First-principles data

Within DFT (r2SCAN), Li₅SnAs₃ (C2/c, No. 15) is found to have an optical absorption per unit volume of a small spherical particle in water between 400 and 700 nm of 11 μm²/μm³ and an optical absorption per unit volume of a small spherical particle in water between 700 and 1350 nm of 6.4 μm²/μm³.

V₆CoNi (Pm-3, No. 200) was studied in DFT (r2SCAN), where its optical absorption per unit volume of a small spherical particle in water between 400 and 700 nm equals 10 μm²/μm³ and its optical absorption per unit volume of a small spherical particle in water between 700 and 1350 nm equals 2.4 μm²/μm³.

Sb (I41/amd) was studied in r2SCAN+rVV10, where its optical absorption per unit volume of a small spherical particle in water between 400 and 700 nm equals 7.6 μm²/μm³ and its optical absorption per unit volume of a small spherical particle in water between 700 and 1350 nm equals 1.2 μm²/μm³.

Within DFT (r2SCAN), Ca₂RhAuN (P4/mmm, No. 123) is found to have an optical absorption per unit volume of a small spherical particle in water between 400 and 700 nm of 30 μm²/μm³ and an optical absorption per unit volume of a small spherical particle in water between 700 and 1350 nm of 3.8 μm²/μm³.

Within DFT (r2SCAN), ordered Zr₂Ga₀.₅Al₀.₅ (P4/mcc, No. 124) is found to have an optical absorption per unit volume of a small spherical particle in water between 400 and 700 nm of 18 μm²/μm³ and an optical absorption per unit volume of a small spherical particle in water between 700 and 1350 nm of 6.8 μm²/μm³.

CaLa₂GaO (P4/mmm, No. 123) was studied in DFT (r2SCAN), where its optical absorption per unit volume of a small spherical particle in water between 400 and 700 nm equals 23 μm²/μm³ and its optical absorption per unit volume of a small spherical particle in water between 700 and 1350 nm equals 5.7 μm²/μm³.

Y₂Zn₂Al₃ (Cmcm, No. 63) was studied in DFT (r2SCAN), where its optical absorption per unit volume of a small spherical particle in water between 400 and 700 nm equals 13 μm²/μm³ and its optical absorption per unit volume of a small spherical particle in water between 700 and 1350 nm equals 5.0 μm²/μm³.

Within DFT (r2SCAN), SrPtSn (Pnma, No. 62) is found to have an optical absorption per unit volume of a small spherical particle in water between 400 and 700 nm of 22 μm²/μm³ and an optical absorption per unit volume of a small spherical particle in water between 700 and 1350 nm of 7.3 μm²/μm³.

Within DFT (r2SCAN), CaMg₁₄Si (Amm2, No. 38) is found to have an optical absorption per unit volume of a small spherical particle in water between 400 and 700 nm of 7.9 μm²/μm³ and an optical absorption per unit volume of a small spherical particle in water between 700 and 1350 nm of 1.7 μm²/μm³.

Ni₃GaTe₂ (P6₃/mmc, No. 194) was studied in r2SCAN+rVV10, where its optical absorption per unit volume of a small spherical particle in water between 400 and 700 nm equals 17 μm²/μm³ and its optical absorption per unit volume of a small spherical particle in water between 700 and 1350 nm equals 9.9 μm²/μm³.

Pd₇AuGa₂ (I4/mmm, No. 139) was studied in DFT (r2SCAN), where its optical absorption per unit volume of a small spherical particle in water between 400 and 700 nm equals 19 μm²/μm³ and its optical absorption per unit volume of a small spherical particle in water between 700 and 1350 nm equals 5.5 μm²/μm³.

Ag₄In (I4/m, No. 87) was studied in DFT (r2SCAN), where its optical absorption per unit volume of a small spherical particle in water between 400 and 700 nm equals 21 μm²/μm³ and its optical absorption per unit volume of a small spherical particle in water between 700 and 1350 nm equals 1.2 μm²/μm³.

Within DFT (r2SCAN), BaPd₅Ga₃ (Cmcm, No. 63) is found to have an optical absorption per unit volume of a small spherical particle in water between 400 and 700 nm of 23 μm²/μm³ and an optical absorption per unit volume of a small spherical particle in water between 700 and 1350 nm of 5.6 μm²/μm³.

Within DFT (r2SCAN), Sr₂Pd₂ZnAl (Ibam, No. 72) is found to have an optical absorption per unit volume of a small spherical particle in water between 400 and 700 nm of 34 μm²/μm³ and an optical absorption per unit volume of a small spherical particle in water between 700 and 1350 nm of 4.0 μm²/μm³.

Within DFT (r2SCAN), Hf₄Ag₃Au (P4mm, No. 99) is found to have an optical absorption per unit volume of a small spherical particle in water between 400 and 700 nm of 11 μm²/μm³ and an optical absorption per unit volume of a small spherical particle in water between 700 and 1350 nm of 4.1 μm²/μm³.

Ca₂Ni₂Ge₃ (Cmcm, No. 63) was studied in DFT (r2SCAN), where its optical absorption per unit volume of a small spherical particle in water between 400 and 700 nm equals 15 μm²/μm³ and its optical absorption per unit volume of a small spherical particle in water between 700 and 1350 nm equals 6.6 μm²/μm³.

Zr₃Ru₂Pd (P4/mmm, No. 123) was studied in DFT (r2SCAN), where its optical absorption per unit volume of a small spherical particle in water between 400 and 700 nm equals 14 μm²/μm³ and its optical absorption per unit volume of a small spherical particle in water between 700 and 1350 nm equals 4.9 μm²/μm³.

Within DFT (r2SCAN), Cu₆Ag (I4/mmm, No. 139) is found to have an optical absorption per unit volume of a small spherical particle in water between 400 and 700 nm of 28 μm²/μm³ and an optical absorption per unit volume of a small spherical particle in water between 700 and 1350 nm of 1.1 μm²/μm³.

Within DFT (r2SCAN), YCrMnSi₂ (I-4m2, No. 119) is found to have an optical absorption per unit volume of a small spherical particle in water between 400 and 700 nm of 12 μm²/μm³ and an optical absorption per unit volume of a small spherical particle in water between 700 and 1350 nm of 4.2 μm²/μm³.

La₂NiPdP₂ (P-6m2, No. 187) was studied in DFT (r2SCAN), where its optical absorption per unit volume of a small spherical particle in water between 400 and 700 nm equals 15 μm²/μm³ and its optical absorption per unit volume of a small spherical particle in water between 700 and 1350 nm equals 4.7 μm²/μm³.

Within DFT (r2SCAN), SrAl₂Ge₂ (P-3m1, No. 164) is found to have an optical absorption per unit volume of a small spherical particle in water between 400 and 700 nm of 5.4 μm²/μm³ and an optical absorption per unit volume of a small spherical particle in water between 700 and 1350 nm of 0.85 μm²/μm³.

Within DFT (r2SCAN), CuAl2 (I41/amd) is found to have an optical absorption per unit volume of a small spherical particle in water between 400 and 700 nm of 8.1 μm²/μm³ and an optical absorption per unit volume of a small spherical particle in water between 700 and 1350 nm of 2.4 μm²/μm³.

Ti₃MnCu₂Al₃ (P-62m, No. 189) was studied in DFT (r2SCAN), where its optical absorption per unit volume of a small spherical particle in water between 400 and 700 nm equals 13 μm²/μm³ and its optical absorption per unit volume of a small spherical particle in water between 700 and 1350 nm equals 3.4 μm²/μm³.

Within DFT (r2SCAN), BaRhPt (Imma) is found to have an optical absorption per unit volume of a small spherical particle in water between 400 and 700 nm of 19 μm²/μm³ and an optical absorption per unit volume of a small spherical particle in water between 700 and 1350 nm of 5.1 μm²/μm³.

Within DFT (r2SCAN), ScZr₂NiAg₂Al₃ (Amm2, No. 38) is found to have an optical absorption per unit volume of a small spherical particle in water between 400 and 700 nm of 16 μm²/μm³ and an optical absorption per unit volume of a small spherical particle in water between 700 and 1350 nm of 5.5 μm²/μm³.

YAlB₄ (Pbam, No. 55) was studied in DFT (r2SCAN), where its optical absorption per unit volume of a small spherical particle in water between 400 and 700 nm equals 16 μm²/μm³ and its optical absorption per unit volume of a small spherical particle in water between 700 and 1350 nm equals 6.5 μm²/μm³.

Within r2SCAN+rVV10, La₆As₂SeS₃ (C2/m, No. 12) is found to have an optical absorption per unit volume of a small spherical particle in water between 400 and 700 nm of 13 μm²/μm³ and an optical absorption per unit volume of a small spherical particle in water between 700 and 1350 nm of 29 μm²/μm³.

La₄Ir₃ (C2/m, No. 12) was studied in DFT (r2SCAN), where its optical absorption per unit volume of a small spherical particle in water between 400 and 700 nm equals 13 μm²/μm³ and its optical absorption per unit volume of a small spherical particle in water between 700 and 1350 nm equals 6.8 μm²/μm³.

LaMgCuAu (F-43m, No. 216) was studied in DFT (r2SCAN), where its optical absorption per unit volume of a small spherical particle in water between 400 and 700 nm equals 26 μm²/μm³ and its optical absorption per unit volume of a small spherical particle in water between 700 and 1350 nm equals 5.6 μm²/μm³.

Within DFT (r2SCAN), Y2NiGa10 (I4/mmm) is found to have an optical absorption per unit volume of a small spherical particle in water between 400 and 700 nm of 9.8 μm²/μm³ and an optical absorption per unit volume of a small spherical particle in water between 700 and 1350 nm of 3.8 μm²/μm³.

Within DFT (r2SCAN), SrYPd10 (Pmmm) is found to have an optical absorption per unit volume of a small spherical particle in water between 400 and 700 nm of 18 μm²/μm³ and an optical absorption per unit volume of a small spherical particle in water between 700 and 1350 nm of 4.6 μm²/μm³.

Within DFT (r2SCAN), Au₂In₃Sn (R3m, No. 160) is found to have an optical absorption per unit volume of a small spherical particle in water between 400 and 700 nm of 8.6 μm²/μm³ and an optical absorption per unit volume of a small spherical particle in water between 700 and 1350 nm of 4.2 μm²/μm³.